Computed values

- InSb<sub>2</sub>Te<sub>4</sub> (R-3m): r2SCAN+rVV10 net magnetization 0.0 μ_B/atom